1. HfVO3 in Pnma, No. 62: Boltzmann equation in r2SCAN+U (remark: without scattering by spins) lattice thermal conductivity anisotropy κ_max/κ_min at 300 K (r2SCAN+U, BTE) 2.67, lattice thermal conductivity along the least conductive direction at 300 K (BTE, r2SCAN+U) 2.74 W/mK, average lattice thermal conductivity at 300 K (r2SCAN+U) 5.30 W/mK
2. WBO4 in I41/amd, temperature: 300: Boltzmann equation in r2SCAN+U (remark: without scattering by spins) average lattice thermal conductivity at 300 K (r2SCAN+U) 45.3 W/mK, lattice thermal conductivity along the least conductive direction at 300 K (BTE, r2SCAN+U) 39.25 W/mK, lattice thermal conductivity anisotropy κ_max/κ_min at 300 K (r2SCAN+U, BTE) 1.46
3. (C2H6)(CH4)(HCl)2(PCl2F) in P1, (110) surface: r2SCAN+rVV10 (remark: perhaps lowered by a distortion) surface energy σ 0.09 J/m^2
4. beryllium silicon nitride (BeSiN2) in R3m, No. 160: HSE06 calculated direct band gap 4.53 eV
5. CdAl2S4 in Imma: r2SCAN, Reuss's bound at 300 K r2SCAN-calculated K_Reuss at 300 K 32.1 GPa; vs experiment: CdAl2S4 (defect chalcopyrite, I-4): bulk modulus = 44.6 GPa (second-order Birch-Murnaghan fit, high-pressure X-ray diffraction)
6. RbBaP in Pbcn: r2SCAN+rVV10 total magnetic moment per atom 0.00 μ_B/atom
7. Ca2Mo3O8 in P63mc: HSE06 total magnetic moment per atom 0.00 μ_B/atom
8. TiNbN2 in P6_3/mmc, No. 194: r²SCAN (remark: the magnetic order is undecided) total magnetic moment per atom 0.00 μ_B/atom